Simulation summary

F_O in amorphous In-Ga-Zn-O (In:Ga:Zn = 3:1:2), O site with In nearest neighbors at 2.08, 2.16, 2.20 and 2.28 Å before doping, EC − EF = 0, energies referred to ½F2 and ½O2 | HISS (remark: a learned potential made the glass; not checked against measurements; one site in one model) | E_f (q = +1) -0.18 eV | E_f (q = -1) 0.46 eV
Ti at the coincidence interface of Ru(0001) with Ti-terminated TiN(111), one solute atom per 1.01 nm², matched at 16:13 surface cells, rotated by 13.9°, TiN strained by 0.3% and 0.3% | r2SCAN (remark: not checked against measurements; an idealized interface, with no sites tried inside the TiN; the conductor would break within itself first) | ΔE_seg (free surface) for a solute moving from a bulk Ru substitutional site onto the TiN fracture surface, negative if bound 1.60 eV
W/W via interface, bcc (110) on both sides, with 7 C atoms/nm² at the interface, stacking from bottom to top, close-packed rows parallel | r2SCAN (remark: an idealized interface) | mean Bader net charge q of the C atoms in the interfacial layer -1.66 e | nearest-neighbour C–W spacing (minimum) 2.05 Å
bare Mo(110), Mo atom (in C12H11Mo; bonded to H and 9 C, and to 3 Mo of the surface) of reacted Mo(C6H6)2 (split into C12H11Mo (on Mo) and H (on Mo)), coverage 0.89 per nm² | r2SCAN ΔSCF on r2SCAN+rVV10 geometries (remark: its lab check passed, but had no case like this; other products may be lower; less sure for a transition metal in a compound) | binding energy Eb of the molybdenum 3d5/2 level with respect to the Fermi energy after calibration to one experimental line 227.93 eV | Mo 3d5/2 binding energy shift relative to the substrate peak 0.04 eV | Mo 3d5/2 CLS in the initial-state approximation, relative to the substrate peak 0.05 eV | Mo 3d5/2 XPS shift due to final-state effects, measured from the substrate's own peak -0.01 eV
reaction Al(CH3)3* → Al(CH3)2* + CH3* on Al/Ni-terminated NiAl(110) precovered with 7.5 Cl per nm², lateral cell area: 0.94 nm² | harmonic transition-state theory on optB88-vdW//rev-vdW-DF2 (remark: the same calculation in rev-vdW-DF2 missed its lab check on clean surfaces' barriers; the layer rearranges into a higher form than its reference, and a lower one may exist) | log10(k_rev/s⁻¹) at 300 °C, per site at unit coverages 1.5
amorphous oxide of In and Zn in the atomic ratio 1:5, In atom (bonded to 6 O; 3.44 Å from the defect) at interstitial H (charge -1; as a hydroxyl; nearest metals Zn at 2.3 Å, Zn at 2.3 Å, Zn at 2.6 Å, Zn at 2.7 Å and Zn at 2.9 Å) | HSE06 on r2SCAN geometries (remark: such values missed their lab check, which had only other elements; a learned potential made the glass; it may ionize in a larger cell; metals trap two of the electrons, and in HSE06 such forms are almost never as stable as charge +1) | nuclear quadrupole interaction constant C_Q(¹¹⁵In) 227 MHz
Si(110), with one H on each top Si atom versus amorphous SiO2 with 4.1 OH per nm², initial uptake of Si2H6 with no inhibitor, precursor at 10 Pa | transition-state theory on r2SCAN+rVV10 (no better than guessing on published processes) (remark: this method missed its lab check on sticking probabilities; first steps on ideal surfaces, not a film's selectivity; one patch of a glass that a learned potential made; the slab has a lower form; this approach missed its lab check on selectivity) | log10 of the uptake rate on H-terminated Si(110) over that on SiO2 (400 °C) -7.6 | log10 of the uptake rate on H-terminated Si(110) over that on SiO2 (500 °C) -6.5 | log10 of the uptake rate on H-terminated Si(110) over that on SiO2 (600 °C) -5.6
wurtzite GaN with Li on 8.33% of the cation sites and Nb on 8.33% of the cation sites, stress-free, one quasi-random Ga40Li4Nb4N48 cell, single domain | PBEsol (remark: the same calculation in r2SCAN+rVV10 missed its lab check) | piezoelectric strain constant d33 4.3 pm/V | piezoelectric strain constant d31 -2.1 pm/V | piezoelectric strain constant d15 -2.9 pm/V | d33,f (clamped film, along c) 3.01 pm/V
wurtzite Al0.67Sc0.33N with 4.17% Lu on the cation sublattice, cell and ions relaxed to zero stress, one Al30Sc16Lu2N48 SQS cell, single ferroelectric domain | LDA (remark: not checked against measurements) | piezoelectric stress coefficient e33 3.01 C m⁻² | piezoelectric stress coefficient e31 -0.84 C m⁻² | piezoelectric stress coefficient e15 -0.24 C m⁻² | effective piezoelectric stress coefficient e31,f of a clamped film -3.32 C m⁻²
isolated neutral Be–Tc atom pair, lowest electronic state found, relative to the separated-atom limit | scalar-relativistic ωB97M-V (remark: not checked against measurements) | pair potential V(r) at r = 1.4 Å 4.010 eV | pair potential V(r) at r = 1.5 Å 2.113 eV | pair potential V(r) at r = 1.6 Å 0.830 eV | pair potential V(r) at r = 1.8 Å -0.458 eV | pair potential V(r) at r = 2 Å -0.736 eV
amorphous Si3N4 with 4.3 NH2 and 4.3 NH per nm², carrying the product of Mo(PhEt)2 → Mo(PhEt)* + PhEt, H2 adsorbed, 1.16 nm² supercell, gas pressure 10 Pa | transition-state theory on optB88-vdW//r2SCAN+rVV10 (remark: not checked against measurements; one patch of a glass that a learned potential made; the precursor's own reaction is doubtful; the slab has a lower form) | base-10 logarithm of the equilibrium fractional coverage of the intact adsorbate at 250 °C, without reactions -7.5
gas-phase dissociation AlBr3(SMe2) → AlBr3 + Me2S | PBE0-D3(BJ)//ωB97X-D3(BJ) (remark: not checked against measurements) | BDE(0 K) 1.34 eV
OsAl (space group Pm-3m), B migration by the interstitial mechanism, under 1 bar each of B2H6 and H2, as if the solution stayed dilute and no compound formed | r2SCAN+rVV10 + harmonic transition-state theory on rescaled r2SCAN geometries and vibrations (remark: not checked against measurements; beyond the dilute limit, so only a formal value) | log10 permeability in atoms/(m·s) at 400 °C 8.2 | log10 permeability in atoms/(m·s) at 800 °C 15.9
reaction 2 RuCp2(g) + 3 SiH4(g) → Ru2Si3(s) + 10 C2H2(g) + 6 H2(g) | rev-vdW-DF2 (remark: this method missed its lab check, putting depositions too far uphill) | electronic energy of reaction 17.50 eV | Gibbs free energy of reaction at 200 °C and 1 bar partial pressure of each gas 8.32 eV | Gibbs free energy of reaction at 300 °C and 1 bar partial pressure of each gas 6.62 eV | Gibbs free energy of reaction at 400 °C and 1 bar partial pressure of each gas 4.90 eV
AuCu3-type MgPd3, Fuchs–Sondheimer p = 0, no grain-boundary scattering, averaged over orientations | r2SCAN + a Boltzmann size-effect model (remark: not checked against measurements; its bulk resistivity comes from a calculation that missed its lab check) | resistivity at 295 K for a film thickness of 5 nm 17.8 μΩ cm | resistivity at 295 K for a film thickness of 10 nm 13.4 μΩ cm | resistivity at 295 K for a film thickness of 20 nm 10.9 μΩ cm | resistivity at 295 K for a film thickness of 50 nm 9.29 μΩ cm
wurtzite GaN with 8.33% Y on the cation sublattice, (0001) film, equibiaxial strain +3%, one SQS realization, cell contents Ga44Y4N48 | r2SCAN (remark: not checked against measurements) | lattice constant a 3.336 Å | c-axis lattice constant 5.124 Å
polar orthorhombic (Pca21) ZrO2 with Y on 3.12% of the cation sites and Nb on 3.12% of the cation sites, 0 GPa, Zr30YNbO64 quasirandom supercell, single configuration, single domain, 1-axis on the long axis, 3-axis on the polarization vector as defined from cubic fluorite | HSE06 (remark: not checked against measurements) | piezoelectric stress coefficient e33 -1.47 C m⁻² | piezoelectric stress coefficient e31 -2.25 C m⁻² | piezoelectric stress coefficient e32 -1.86 C m⁻² | piezoelectric stress coefficient e15 -0.35 C m⁻² | piezoelectric stress coefficient e24 0.67 C m⁻²
5-layer stack of WSe2 in AbA BcB AbA BaB CbC stacking, bottom-up stacking notation, uppercase anions | r2SCAN+rVV10 (remark: not checked against measurements) | energy of the conduction band bottom at 0.53 of the Γ-to-K line with the top-side vacuum level set to zero -3.772 eV | share of the CBM partial charge density in layer 1 from the bottom 5 % | share of the CBM partial charge density in layer 2 from the bottom 14 % | share of the CBM partial charge density in layer 3 from the bottom 34 % | share of the CBM partial charge density in layer 4 from the bottom 33 % | share of the CBM partial charge density in layer 5 from the bottom 15 %
RhCl3···HCOOH precursor complex on the gas-phase protolysis pathway to Rh(HCOO)Cl2 + HCl, S = 0 | PW6B95-D3(BJ)//ωB97X-D3(BJ) (remark: not checked against measurements; a ground state's spin is unsure) | H(298 K) − ΣH(free reactants, 298 K) -104.2 kJ mol⁻¹
WC (space group No. 187), V_C–H complex, H coordinated by 6 W and 8 C, vacancy formation energy included, H referenced to H2 gas and removed C to elemental C | r2SCAN+rVV10 on rescaled r2SCAN geometries (remark: not checked against measurements) | heat of solution without zero-point correction 2.92 eV | ZPE-corrected solution energy (ZPE from r2SCAN) 2.90 eV
Zn–O scission by HF2⁻(aq) in a cluster model of In, Ga, Zn or Sn oxide such as IGZO or ITO (Zn(OH)(H2O)2–OSn(OH)3), pathway with the entering group first bound to the metal, at 1 M etchant with 3 more explicit waters | LC-ωPBE-D3(BJ)/SMD//B3LYP-D4 (remark: this method missed its lab check; the change with temperature is unreliable; the metal has fewer neighbors than in many solids, so may react far more easily than its film; the metal may hold too few waters; ωB97M-V's barriers on metals are below measured ones; forms with a further bridge, which can be much lower, were left out) | log₁₀(k_TST/s⁻¹) per bond (80 °C, [etchant] = 1 M) 6.8
bare Cu(111), reaction RuCp2 → C10H9Ru* + H* (by C-H scission; RuCp2 = bis(cyclopentadienyl)ruthenium) at a full inhibitor layer of ethanol (bound by EtOH → C2H5O* + ½ H2; 4.7 per nm²), less one molecule per cell,, 1.48 nm² cell | r2SCAN+rVV10 (remark: an unconfirmed saddle; the inhibitors move aside, over an unknown barrier) | C–H distance between the reacting atoms in the transition state 1.73 Å | H–Cu distance between the reacting atoms in the transition state 1.54 Å | C–Cu distance between the reacting atoms in the transition state 2.57 Å
aqueous conversion of [Co(C2H8N2)2(H2O)2]²⁺ (octahedral, quartet, ligand bound by 4 amine N) to [Co(C2H8N2)2(H2O)2]²⁺ (octahedral, doublet, ligand bound by 4 amine N), ligand, in any protonation state: ethylenediamine | LC-ωPBE-D3(BJ)/SMD//B3LYP-D4 with no outer waters (remark: not checked against measurements) | ΔG⦵ at 25 °C -2.8 kJ mol⁻¹
Ru(0001)-(1×1)-H with H in all fcc hollows, surface Ru atom (bonded to 4 H and 9 Ru; 0.1 Å above the adsorbate-free surface's top heavy atom) beside adsorbed atomic N, at a coverage of 0.99/nm² | RPBE ΔSCF on r2SCAN+rVV10 geometries (remark: at best metastable, as a reacted form is lower; a bond of the surface opens) | binding energy Eb of the ruthenium 3d5/2 level with respect to the Fermi energy after calibration to one experimental line 279.94 eV | Ru 3d5/2 binding energy shift relative to the substrate peak -0.06 eV